Calculated properties

According to GGA-PBEsol, (Be, Ge)-codoped w-AlN with Be on 12.5% and Ge on 12.5% of cation sites (unstressed single-domain crystal, disorder represented by a single Al36Be6Ge6N48 quasirandom cell) (remark: not checked against measurements) has an elastic stiffness constant C11 of 371 GPa, an elastic stiffness constant C12 of 129 GPa, an elastic stiffness constant C13 of 101 GPa, an elastic stiffness constant C33 of 352 GPa and an elastic stiffness constant C44 of 108 GPa.

At the HSE06 on r²SCAN geometries level, an O atom (bonded to 3 Ga; 3.81 Å from the defect) at interstitial H (charge -1; as a hydroxyl; nearest metals Ga at 2.4 Å, Ga at 2.4 Å, Ga at 2.5 Å, Ga at 2.8 Å and Ga at 3.2 Å) in amorphous Ga2O3 (remark: such values missed their lab check; a learned potential made the glass; metals trap two of the electrons, and in HSE06 such forms are almost never as stable as charge +1; includes a lasting rearrangement of the glass) shows a NQCC C_Q for ¹⁷O of 6.15 MHz.

According to optB86b-vdW, a stack of α-In2Se3 (fourfold side down), α-In2Se3 (fourfold side down) and α-In2Se3 (fourfold side up) (bottom to top) in AbBcA CaAbC BaCcB stacking (stacking written from the bottom layer up, anion sites capitalized) (remark: not checked against measurements; rough, as the gap is nearly or fully closed) has an interlayer binding energy per interface of 19.84 meV Å⁻², a potential step (top vacuum minus bottom vacuum) of -688.0 mV and a 2D sheet polarization normal to the plane (positive toward the top) of -6.092 pC/m.

According to DD-PBE0 on HSE06 geometries, a pair made of a substitutional boron dopant and a chromium interstitial defect in silicon (charge +1, spin 2, about Cs symmetry, nucleus: Si with 4 Si at 2.35 to 2.36 Å, 4.81 Å from the atom with the most spin, mean of 3 alike) (remark: the isotropic part lacks core polarization) has an isotropic HFCC of ²⁹Si of -5.74 MHz and an anisotropic HF interaction constant b for ²⁹Si (defined by A∥ = a + 2b) of -0.81 MHz.

At the r²SCAN level, an O atom (neighbours Ga at 1.79 Å (which has 3 O), Zn at 1.94 Å (5 O), Zn at 1.97 Å (4 O); 2.89 Å from the defect) at an O vacancy (charge +1; the missing O was bonded to 3 Ga; nearest metals Ga at 1.6 Å, Ga at 1.9 Å, Ga at 2.7 Å, Zn at 3.2 Å and Zn at 3.2 Å) in amorphous Ga-Zn oxide (Ga:Zn = 1:1) (remark: a learned potential made the glass; this form is never the stable one in HSE06) shows a s-like net spin within the atom's PAW radius of 0.003 electrons and a p component of the local spin magnetization in the PAW sphere of 0.087 electrons.

At the ωB97X-D3(BJ) level, gaseous Mo(NH3) (name: amminemolybdenum) (remark: a ground state's spin is unsure) shows a Mo–N interatomic distance of 2.530 angstrom.

According to rev-vdW-DF2//r²SCAN+rVV10, (cyclopentadienyl)tris(dimethylamido)hafnium adsorbed on a full inhibitor layer of hexafluoroacetylacetone (enol) (bound by Hhfac → C5HO2F6* + ½ H2; 2.7 per nm²), less one molecule per cell, on bare Cu(111) (1.48 nm² cell) (remark: not checked against measurements; the inhibitors move aside, over an unknown barrier) has an adsorption energy of the intact molecule, negative when bound of -0.91 eV.

According to HSE06 on r²SCAN geometries, an In atom (bonded to 6 O; 3.76 Å from the defect) at an O vacancy (charge +2; the missing O was bonded to 1 In, 1 Ga and 1 Zn; nearest metals Ga at 2.1 Å, Zn at 2.1 Å, In at 2.3 Å, In at 3.7 Å and In at 3.8 Å) in amorphous In-Ga-Zn-O (In:Ga:Zn = 2:1:1) (remark: such values missed their lab check, which had only other elements; a learned potential made the glass; the sign means little, as η is near 1) has a quadrupole coupling constant C_Q of ¹¹⁵In of 92 MHz.

According to PBE0-D3(BJ), gaseous InMe2(iBu) has a shortest In–C bond distance between the central atom and a ligand of 2.168 angstrom, a longest center-to-ligand In-C distance of 2.180 angstrom, a q_IAO of the central In of 0.95 e and an atoms-in-molecules (AIM) charge of the central In atom of 1.22 e.

According to ωB97M-V//ωB97X-D3(BJ), the gas-phase dissociative electron attachment e⁻ + AlH2(OtBu) → AlH2⁻ + OtBu (remark: not checked against measurements) has a 0 K thermochemical limit for the reaction of 3.95 eV.

At the r²SCAN+rVV10 level, a vacuum-separated Hf0.5Zr0.5O2 (001) slab containing 6 cation planes and constructed from the tetragonal structure (space group P42/nmc) (alternating Hf/Zr planes, NH replacing O at a coverage of 2 per 26 Å² per side, indexed to a 3.6 × 3.6 × 5.2 Å cell) (remark: not checked against measurements; it may have no barrier to the lower form; only metastable) shows a mean metal–ligand bond length of surface NH species attached to 2 metal centres of 2.10 angstrom, an average Bader charge on surface NH groups coordinated to 2 metal atoms of -1.19 e, a ⟨d_M–O⟩ for surface μ_4-O of 2.22 angstrom and a ⟨q_Bader⟩ of surface O_4c of -1.34 e.

According to transition-state theory on optB88-vdW//r²SCAN+rVV10, the reaction [C2H3O2]* + Ru(C6H6)(chd) → [C2H3O2]Ru(C6H6)* + chd (Ru(C6H6)(chd) = (benzene)(1,3-cyclohexadiene)ruthenium) at a full inhibitor layer of acetic acid (bound by AcOH + NH2* → C2H3O2* + NH3; 4.3 per nm²) on amorphous Si3N4 with 4.3 NH2 and 4.3 NH per nm² (1.16 nm² cell, gas at 10 Pa) (remark: not checked against measurements; from a constrained structure, not a true saddle; its edge-sharing tetrahedra may be unusually reactive; one patch of a glass that a learned potential made; the slab has a lower form; the true top may be higher; with estimated vibrations) has a log10(net TOF / s⁻¹) at 150 °C, without competing reactions of -28.9, a log10(net TOF / s⁻¹) at 250 °C, without competing reactions of -23.5 and a log10(net TOF / s⁻¹) at 350 °C, without competing reactions of -19.9.